First-principles data

## Al₂GaTe₃ [C2/m], light: sun, lifetime: 1, gap: HSE06, bands: semilocal
AMSET (on r²SCAN's bands) results
mobility of electrons in the cell: 88.0 cm²/(V s)
mobility of holes in the cell: 70.9 cm²/(V s)